Simulation summary

monoclinic HfO<sub>2</sub> in No. 14, complex formed by Hf-site Zr and Hf-site Ba, q = -2
functional: DFT-r2SCAN
remark: such values missed their lab check
initial-state ΔE<sub>B</sub>(O 1s) w.r.t. perfect crystal (one atom at r = 3.1 Å from defect center, higher-valued of 2 site types at this r): -0.40 eV
initial-state O 1s core-level binding energy shift relative to the pristine crystal for an atom 3.2 Å from the defect center: -0.85 eV
initial-state O 1s core-level binding energy shift relative to the pristine crystal for an atom 3.5 Å from the defect center: -0.85 eV
initial-state O 1s core-level binding energy shift relative to the pristine crystal for an atom 3.8 Å from the defect center: -0.35 eV
initial-state O 1s core-level binding energy shift relative to the pristine crystal for an atom 4.0 Å from the defect center: -0.77 eV
initial-state O 1s core-level binding energy shift relative to the pristine crystal for an atom 4.1 Å from the defect center: -0.31 eV

HfZrO4 in Pc, Ta on Hf's site next to Y on Zr's site, polar orthorhombic phase, Hf and Zr in alternate (001) planes, charge 0
functional: DFT-r2SCAN
remark: such values missed their lab check
O 1s binding energy shift from the defect-free crystal in the initial-state approximation, for one atom 3.1 Å from the defect centre (lower value of 2 site types at this distance): -0.31 eV
initial-state ΔE<sub>B</sub>(O 1s) w.r.t. perfect crystal (one atom at r = 3.1 Å from defect center, higher-valued of 2 site types at this r): 0.03 eV
initial-state O 1s core-level binding energy shift relative to the pristine crystal for an atom 3.3 Å from the defect center: -0.26 eV
initial-state O 1s core-level binding energy shift relative to the pristine crystal for an atom 3.5 Å from the defect center: 0.07 eV
initial-state O 1s core-level binding energy shift relative to the pristine crystal for an atom 3.7 Å from the defect center: 0.12 eV
O 1s binding energy shift from the defect-free crystal in the initial-state approximation, for one atom 3.8 Å from the defect centre (lower value of 2 site types at this distance): -0.30 eV

monoclinic ZrO<sub>2</sub>, Zr-site Li, q = -1
functional: DFT-r2SCAN
remark: such values missed their lab check
initial-state O 1s core-level binding-energy shift relative to the perfect crystal, averaged over 2 atoms 2.0 Å from the defect center: -0.71 eV
initial-state O 1s core-level binding energy shift relative to the pristine crystal for an atom 2.1 Å from the defect center: 1.44 eV
initial-state O 1s core-level binding energy shift relative to the pristine crystal for an atom 2.2 Å from the defect center: -0.56 eV
initial-state O 1s core-level binding energy shift relative to the pristine crystal for an atom 2.3 Å from the defect center: 1.86 eV
O 1s binding energy shift from the defect-free crystal in the initial-state approximation, for one atom 2.6 Å from the defect centre (lower value of 2 site types at this distance): -0.67 eV
initial-state ΔE<sub>B</sub>(O 1s) w.r.t. perfect crystal (one atom at r = 2.6 Å from defect center, higher-valued of 2 site types at this r): -0.50 eV

zircon-type HfSiO<sub>4</sub>, complex formed by Si-site P and Si-site B, q = 0
functional: DFT-r2SCAN
remark: such values missed their lab check
initial-state O 1s core-level binding energy shift relative to the pristine crystal for an atom 4.1 Å from the defect center: -0.05 eV
initial-state O 1s core-level binding energy shift relative to the pristine crystal for an atom 4.2 Å from the defect center: 0.08 eV

quartz-type GeO<sub>2</sub>, complex formed by a H interstitial and Ge-site Al, q = 0
functional: DFT-r2SCAN
remark: such values missed their lab check
initial-state O 1s core-level binding energy shift relative to the pristine crystal for an atom 4.0 Å from the defect center: 0.06 eV
initial-state Ge 2p core-level binding energy shift relative to the pristine crystal for an atom 4.1 Å from the defect center: 0.15 eV

hexagonal La<sub>2</sub>O<sub>3</sub>, complex formed by a H interstitial and La-site Al, q = +1
functional: DFT-r2SCAN
remark: such values missed their lab check
initial-state O 1s core-level binding energy shift relative to the pristine crystal for an atom 1.5 Å from the defect center: 0.26 eV
initial-state O 1s core-level binding energy shift relative to the pristine crystal for an atom 1.6 Å from the defect center: 0.24 eV
initial-state O 1s core-level binding energy shift relative to the pristine crystal for an atom 2.2 Å from the defect center: 1.56 eV
initial-state O 1s core-level binding energy shift relative to the pristine crystal for an atom 2.7 Å from the defect center: 0.22 eV
initial-state O 1s core-level binding energy shift relative to the pristine crystal for an atom 2.8 Å from the defect center: 0.34 eV
initial-state O 1s core-level binding energy shift relative to the pristine crystal for an atom 3.5 Å from the defect center: -0.22 eV